Simulation summary

According to HSE06, La replacing Hg (La_Hg) in tetragonal AgHg2AlS4 in I-42m, No. 121 has a donor level (+1/0) above Ev of 1.57 eV and a donor level (+1/0) below Ec of 0.00 eV.
At the r2SCAN level, SrAl2O4 in P21 shows a ΔEf of -3.32 eV per atom. Experimentally, it has a formation enthalpy of -2340.5 kJ/mol, or -3.4654 eV/atom (298 K).